When VRh2Cu (P4/mmm) is calculated with r2SCAN meta-GGA, the nearest neighbours (V–Rh) is 2.56 Å and the nearest neighbours (Rh–Cu) is 2.59 Å.

When Tl₃PmSe₃ (P2₁/m, no. 11) is calculated with r²SCAN+rVV10, the nearest neighbours (Pm–Se) is 2.90 Å and the nearest neighbours (Tl–Se) is 3.01 Å.

When ZrTiCo₂ (Cmcm, no. 63) is calculated with r2SCAN meta-GGA, the nearest neighbours (Ti–Co) is 2.59 Å and the nearest neighbours (Zr–Co) is 2.65 Å.

We ran r²SCAN+rVV10 on Ag₂CuHgCl₆ (P1, no. 1) and found that its nearest neighbours (Cu–Cl) is 2.28 Å, its nearest neighbours (Hg–Cl) is 2.40 Å and its nearest neighbours (Ag–Cl) is 2.54 Å.

When Y5ZrPt6 (Immm) is calculated with r2SCAN meta-GGA, the nearest neighbours (Zr–Pt) is 2.80 Å and the nearest neighbours (Y–Pt) is 2.92 Å.

We ran r2SCAN meta-GGA on La₂RhIr (P2₁/m, no. 11) and found that its nearest neighbours (Rh–Ir) is 2.86 Å and its nearest neighbours (La–Ir) is 2.94 Å.

When TiPt₁₂Zn₃ (P4/mmm, no. 123) is calculated with r2SCAN meta-GGA, the nearest neighbours (Pt–Zn) is 2.73 Å, the nearest neighbours (Pt–Pt) is 2.74 Å and the nearest neighbours (Ti–Pt) is 2.74 Å.

When FePt2 (C2/m) is calculated with r2SCAN meta-GGA, the nearest neighbours (Fe–Pt) is 2.61 Å.

We ran r2SCAN meta-GGA on SrMgPd₂Al (I-4m2, no. 119) and found that its nearest neighbours (Mg–Pd) is 2.60 Å, its nearest neighbours (Pd–Al) is 2.60 Å and its nearest neighbours (Sr–Pd) is 3.33 Å.

We ran r2SCAN meta-GGA on KNpVO₆ (C2, no. 5) and found that its nearest neighbours (V–O) is 1.70 Å, its nearest neighbours (Np–O) is 1.78 Å and its nearest neighbours (K–O) is 2.75 Å.

When Y₃Mn₂Ni₇ (R-3m, no. 166) is calculated with r2SCAN meta-GGA, the nearest neighbours (Mn–Ni) is 2.46 Å, the nearest neighbours (Ni–Ni) is 2.49 Å, the nearest neighbours (Y–Ni) is 2.88 Å and the nearest neighbours (Y–Mn) is 2.93 Å.

When ZrTi₃Pd₂ (P4mm, no. 99) is calculated with r2SCAN meta-GGA, the nearest neighbours (Ti–Pd) is 2.69 Å and the nearest neighbours (Zr–Ti) is 2.97 Å.